Task: estimate the PBEsol result for a neutral Ti-on-Pd antisite in TiPdNi4 in F-43m (24-atom cell, from the pure elements).
Answer: defect formation energy -0.92 eV

Q: What does EAM (force field) give for a (110)-oriented surface of tetragonal Ag2Au3 in P4/m (13.5 Å slab)?
A: The surface energy is 1.12 J/m2.

Task: estimate the r2SCAN+D3(BJ) result for a (100)-oriented surface of tetragonal Nb3Ge2 in P4/mbm (10.2 Å slab).
Answer: surface energy 2.64 J/m2

Q: What does PBEsol give for As substituting for Te (next to 3 Cd and 1 Hg) in Cd5HgSe4Te2 in Cm (1 in 6)?
A: The substitution energy E_sub is 1.19 eV.

Task: estimate the PBEsol result for monoclinic Sn2Zn2PSb3 in C2.
Answer: average bond length from Sb to its 4 closest atoms 2.724 Å

Task: estimate the r2SCAN+D3(BJ)-ATM result for a (11-20)-oriented surface of hexagonal Ag2Ba2AsSb in P-6m2 (4.7 Å slab).
Answer: E_vac − E_VBM 3.62 eV

Q: What does HSE06 give for a neutral Hf-on-Ti antisite in HfTi2Zn3 in P4/mmm (24-atom cell, from the pure elements) (remark: doubtful: it includes the strain energy of another functional's geometry)?
A: The defect formation energy is 0.04 eV.

Task: estimate the PBEsol result for a (001)-oriented surface of orthorhombic PbO2 in Pnma (8.5 Å slab) (remark: doubtful: the cells may differ in a second way, such as a distortion that only some of them made, so their differences needn't come from the stated change).
Answer: surface energy 0.98 J/m2